{"formula": "stepped 4H-SiC(000-1) surface with bilayer steps, H-terminated except at the reaction site", "case": "reaction H(g) + CH3* → CH2* + H2(g) (abstraction by a radical) at a surface Si atom at a step's edge, a neighbouring Si bears H, 2.62 nm² cell", "xc": "ωB97M-V//r²SCAN+rVV10", "remark": "r2SCAN+rVV10 missed its lab check on barriers; a barrierless path may exist", "activation barrier (from the adsorbed state) [eV]": 0.35, "transition-state energy (relative to the separated reactants) [eV]": 0.39, "reverse barrier (from the adsorbed products) [eV]": 0.57, "overall barrier (largest rise from any state to a later one, desorption included) [eV]": 0.39}
{"formula": "an isolated pair of neutral Tc and Au atoms", "case": "lowest electronic state found, classical scattering by the repulsive part of the potential, by centre-of-mass energy", "xc": "scalar-relativistic PBE0", "remark": "not checked against measurements", "momentum-transfer cross section (at 100 eV) [Å²]": 5.18, "momentum-transfer cross section (at 300 eV) [Å²]": 3.42, "momentum-transfer cross section (at 1000 eV) [Å²]": 2.03, "momentum-transfer cross section (at 3000 eV) [Å²]": 1.14}
{"formula": "the Σ53 (720)[001] symmetric tilt grain boundary in fcc Rh", "xc": "r2SCAN", "remark": "this method missed its lab check", "grain boundary energy [J/m²]": 1.680, "excess volume per area [Å]": 0.36}
{"formula": "the (101) twin boundary in β-Ga2O3", "xc": "HSE06", "remark": "from thin grains and few k-points, so it can be tenths of an eV off", "computed band gap [eV]": 4.04, "highest occupied level relative to the bulk valence band maximum [eV]": 0.08, "lowest empty level relative to the bulk conduction band minimum [eV]": -0.07}
{"formula": "Al2O3 on Al0.25Ga0.75N(0001)", "case": "O atom (bonded to 4 Al at 1.83 to 2.01 Å; 2.2 Å from the defect's centre; 2.6 Å into the amorphous Al2O3 from the interface at the Ga face (0001) of Al0.25Ga0.75N) at an O vacancy (charge +2; 0.8 Å into the amorphous Al2O3 from the interface at the Ga face (0001) of Al0.25Ga0.75N) in a stack", "xc": "HSE06", "remark": "one small model of the interface; the glass has partly ordered", "intrinsic-atomic-orbital (IAO) charge of O (ground state) [e]": -0.85}
{"formula": "gas-phase reaction Al(OEt)3 → Al(OEt)2 + OEt", "xc": "a collision-limit estimate on PBE0-D3(BJ)", "remark": "not checked against measurements", "log10 of an upper bound on the high-pressure rate constant in s⁻¹ (200 °C)": -28.5, "log10 of an upper bound on the high-pressure rate constant in s⁻¹ (300 °C)": -19.8, "log10 of an upper bound on the high-pressure rate constant in s⁻¹ (400 °C)": -13.7}
{"formula": "amorphous InGaZnO4 (cooled at 270 K/ps)", "case": "Zn atom (neighbours O at 1.91, 1.97, 1.97 and 2.11 Å; nearest metal Ga at 2.79 Å), defect-free, quenched sample 5", "xc": "r2SCAN", "remark": "not checked against measurements; a learned potential made the glass", "initial-state Zn 1s binding-energy shift (relative to its element's mean in the defect-free film) [eV]": -0.12}
{"formula": "reaction AlCpI2* → AlCpI* + I* on Al-terminated Al3Ta(110)", "xc": "rev-vdW-DF2", "remark": "this method missed its lab check; the top lies below the separated reactants or products", "activation barrier from the adsorbed reactant [eV]": 0.25, "energy of the transition state relative to the gas-phase reactant [eV]": -2.35}
{"formula": "(100) slab in vacuum with 6 cation layers cleaved from bulk θ-Al2O3 (space group C2/m)", "case": "indexed on a 11.8 × 2.9 × 5.6 Å cell, 2×1 cell, with 3 HF taken up on each face per 33 Å² cell", "xc": "PBEsol on r²SCAN+rVV10 geometries", "remark": "not checked against measurements", "surface energy (mean of both faces, relative to the crystal and free HF at 0 K) [J/m2]": -0.73, "energy relative to the bulk α (corundum, R-3c) phase and free HF at 0 K [meV per cation]": -28.4, "energy of the crystal that it was cut from relative to the bulk α (corundum, R-3c) phase [meV per cation]": 94.7, "energy change from the bare film (per HF taken up, negative if favorable) [eV]": -0.988}
{"formula": "monoclinic HfO2", "sg": "P21/c", "case": "vacancy of Hf next to a vacancy of O, charge -1, spin 1/2, on the O site with 3 Hf at a mean 2.08 Å, about C1 symmetry, nucleus: Hf with 7 O at 2.05 to 2.23 Å, 2.19 Å from the atom with the most spin", "xc": "HSE06", "remark": "this charge is never the stable one", "net spin on the atom (in its Voronoi cell) [electrons]": -0.011, "net s spin on the atom (in its PAW sphere) [electrons]": -0.001, "net p spin on the atom (in its PAW sphere) [electrons]": -0.001, "net d spin on the atom (in its PAW sphere) [electrons]": -0.011}
{"formula": "gas-phase dissociative ionization e⁻ + TaCl4(NEt2) → TaCl4 + NEt2⁺ (rearranged) + 2 e⁻", "xc": "r²SCAN-D4//ωB97X-D3(BJ)", "remark": "not checked against measurements", "thermochemical threshold energy at 0 K [eV]": 8.44}
{"formula": "gas-phase reaction GaMe2(CF3) → GaMe2 + CF3", "xc": "CCSD(T)//PBE0-D3(BJ)", "remark": "not checked against measurements", "bond dissociation enthalpy at 298 K [kJ/mol]": 324.1}
{"formula": "tetragonal (P42/nmc) phase of HfO2 doped with Ni on 6.25% of cation sites, with 3.12% of the O sites vacant for charge compensation", "case": "stress-free, one quasi-random Hf30Ni2O62 cell", "xc": "r²SCAN+rVV10", "remark": "the tetragonal cell is distorted, and is tetragonal only on average", "effective coordination number of Ni": 5.0, "mean bond length of Ni [Å]": 2.035, "effective coordination number of Hf": 6.7, "mean bond length of Hf [Å]": 2.132, "effective coordination number of O": 3.4, "mean bond length of O [Å]": 2.127}
{"formula": "adatom of boron on the (111)-oriented aluminum surface", "case": "2.0 B atoms/nm², most stable site", "xc": "rev-vdW-DF2", "remark": "a whole plane shifted sideways, so it may depend on the slab's size", "largest displacement of a host atom [Å]": 0.92, "strain energy of the host lattice [eV]": 0.90}
{"formula": "gas-phase reaction Ta(NtBu)(NEtMe)3 + SiH4 → Ta(NtBu)H(NEtMe)2 + SiH3(NEtMe)", "xc": "r²SCAN-D4//PBE0-D3(BJ)", "remark": "not checked against measurements; the saddle lies below the separated products", "activation enthalpy at 298 K (one step, from separated reactants) [kJ/mol]": 40.2}
{"formula": "gas-phase reaction [Sc(OEt)3]2 → 2 Sc(OEt)3", "xc": "a collision-limit estimate on ωB97M(2)//PBE0-D3(BJ)", "remark": "not checked against measurements", "log10 of an upper bound on the high-pressure rate constant in s⁻¹ (200 °C)": -7.4, "log10 of an upper bound on the high-pressure rate constant in s⁻¹ (300 °C)": -2.0, "log10 of an upper bound on the high-pressure rate constant in s⁻¹ (400 °C)": 1.8}
{"formula": "gas-phase protonolysis TS for ZnCl2 + HCOOH → Zn(HCOO)Cl + HCl", "case": "singlet path", "xc": "ωB97X-D3(BJ)", "magnitude of the imaginary frequency [cm-1]": 118, "total Hirshfeld charge on the first reactant's atoms [e]": 0.19}
{"formula": "ruthenium metal (Ru)", "sg": "P63/mmc", "case": "under a constant hydrostatic pressure of 4 GPa, in tension along [0001], other stresses relaxed, stress and strain counted from the hydrostatic state", "xc": "r2SCAN", "transverse strain (along [2-1-10], at 1% tensile strain) [%]": -0.2, "transverse strain (along [2-1-10], at 2.5% tensile strain) [%]": -0.6, "transverse strain (along [2-1-10], at 5% tensile strain) [%]": -1.0, "transverse strain (along [2-1-10], at 7.5% tensile strain) [%]": -1.4}
{"formula": "borophosphosilicate glass with a 3:2:14 molar ratio of boron to phosphorus to silicon (model composition Si28B6P4O75)", "case": "reaction P=O + HF → P(F)-OH of one molecule with one P=O bond, at one 1.46 Å bond picked for a low transition state and for a low product, with the attacked P bonded to 4 O, and the double bond's O to 1 P", "xc": "rev-vdW-DF2 on r²SCAN+rVV10 geometries", "remark": "the same calculation in r2SCAN+rVV10 missed its lab check on reaction energies; the glass is a bond-switching model", "reaction energy (from the free gas and the empty glass, negative if favourable) [eV]": -0.40}
{"formula": "amorphous InGaZnO_x (In/Ga/Zn molar ratio 4/1/1)", "case": "O atom (neighbours In at 2.09 Å (which has 5 O), In at 2.18 Å (5 O), In at 2.27 Å (5 O), In at 2.41 Å (5 O); 2.61 Å from the defect) at an O vacancy (charge 0; the missing O was bonded to 2 In and 1 Ga; nearest metals In at 1.6 Å, In at 1.8 Å, Ga at 2.8 Å, In at 3.2 Å and In at 3.9 Å)", "xc": "HSE06 ΔSCF on r²SCAN geometries", "remark": "not checked against measurements; a learned potential made the glass; includes a lasting rearrangement of the glass", "core-level O 1s binding-energy shift (relative to its element's mean in the defect-free film) [eV]": 0.06}
{"formula": "Ge–O bond cleavage in GeCl3-OGeH3 (a cluster model of GeO2) by H3PO4 in aqueous solution", "case": "3 further explicit waters, etchant at 1 mol/L, associative path", "xc": "PBE0-D3(BJ)/SMD//B3LYP-D4", "remark": "this method missed its lab check", "Gibbs energy barrier at 25 °C (largest rise from the reactants or any minimum reached first) [kJ/mol]": 57.4, "log10 of the Eyring rate per bond in s⁻¹ (25 °C, 1 mol/L of etchant)": 2.7}
{"formula": "dissociative attachment process e + BHCl2 → Cl⁻ + BHCl in the gas phase", "xc": "r²SCAN-D4//ωB97X-D3(BJ)", "remark": "not checked against measurements", "thermochemical threshold energy at 0 K [eV]": 1.53}
{"formula": "bare W(110) surface", "case": "bis(cyclopentadienyl)dimethylhafnium adsorbed on a full inhibitor layer of acetic acid (bound by AcOH → C2H3O2* + ½ H2; 7.4 per nm²), less one molecule per cell,, 1.48 nm² cell, gas at 10 Pa", "xc": "transition-state theory on optB88-vdW//r²SCAN+rVV10", "remark": "not checked against measurements; with estimated vibrations", "log10 of the equilibrium fractional coverage by the intact molecule, ignoring reactions (250 °C)": -8.9}
{"formula": "gaseous TaHF4⁺", "case": "doublet, rearranged, cation of: tetrafluorohydridotantalum", "xc": "ωB97X-D3(BJ)", "zero-point energy [eV]": 0.487, "lowest harmonic wavenumber [cm-1]": 90, "highest harmonic wavenumber [cm-1]": 3868}